PBE+U run on Gd2SmRh9 in R-3m finished: volume = 17.8 Å³ per atom